DFT results

[r2SCAN+U] FeHfTaO6 [P42nm]: energy of formation = -3.0 eV/atom
[r2SCAN+rVV10] SrCaPbCl6 [P42nm]: energy of formation = -2.3 eV/atom
[r2SCAN] CaPt2Ga4 [Pnma]: energy of formation = -0.8 eV/atom
[r2SCAN+rVV10] KMnScTe3 [Cmcm]: energy of formation = -1.2 eV/atom
[r2SCAN] Ba3Y2H2O5 [Imm2]: energy of formation = -2.7 eV/atom
[r2SCAN] LaMgNiAl [Cmc21]: energy of formation = -0.4 eV/atom
[r2SCAN] ZrCoIn [P-62m]: energy of formation = -0.3 eV/atom
[r2SCAN+rVV10] C9H11BBrF4FeO2Sb [P-1]: energy of formation = -0.7 eV/atom
[r2SCAN+U] PbNi(SeO4)2 [R-3]: energy of formation = -1.0 eV/atom
[r2SCAN+rVV10] Rb2LuCuCl6 [Fm-3m]: energy of formation = -2.1 eV/atom
[r2SCAN] CrRh5Al4 [P4/mmm]: energy of formation = -1.0 eV/atom
[r2SCAN] CaEr2S4 (calcium erbium sulfide) [Pnma]: energy of formation = -2.4 eV/atom
[r2SCAN] La4MgAl [C2/m]: energy of formation = -0.2 eV/atom
[r2SCAN] K2Np3O8(TeO3)2 [P-1]: energy of formation = -2.4 eV/atom
[r2SCAN] AgCrIO6 [P-31c]: energy of formation = -0.9 eV/atom
[r2SCAN+rVV10] Ba2AgAlS4 [P21/c]: energy of formation = -1.7 eV/atom
[r2SCAN] TbCuSnS3 [P21/m]: energy of formation = -1.2 eV/atom
[r2SCAN] CaCu3S3 [R-3]: energy of formation = -0.9 eV/atom
[r2SCAN] Sr2Pd3Au [R-3m]: energy of formation = -0.7 eV/atom
[r2SCAN] Sc2W2C3 [C2/m]: energy of formation = -0.5 eV/atom
[r2SCAN+rVV10] RaSb2Cl12 [P1]: energy of formation = -1.3 eV/atom
[r2SCAN] KAc2NbO6 [C2/m]: energy of formation = -3.3 eV/atom
[r2SCAN] BiP2O6 [Cmcm]: energy of formation = -2.0 eV/atom
[r2SCAN] Na2Cr2AsS6 [C2/m]: energy of formation = -1.0 eV/atom
[r2SCAN] LaTiPt2Al [I-4m2]: energy of formation = -1.1 eV/atom
[r2SCAN] AuZr6N4 [Cmcm]: energy of formation = -1.6 eV/atom
[r2SCAN] La2Rh4SbAs3 [P-4m2]: energy of formation = -1.0 eV/atom
[r2SCAN] LaPt [Cmcm]: energy of formation = -1.3 eV/atom; vs experimental value: formation enthalpy -199 kJ/mol (298 K, high temperature calorimetry)
[r2SCAN] Sr3PdAg2 [Pnma]: energy of formation = -0.4 eV/atom
[r2SCAN] Ca5GaAl4Si5 [P-6m2]: energy of formation = -0.5 eV/atom
[r2SCAN+U] CoP4O11 [P-1]: energy of formation = -2.2 eV/atom
[r2SCAN] UCo3 [R-3m]: energy of formation = -0.1 eV/atom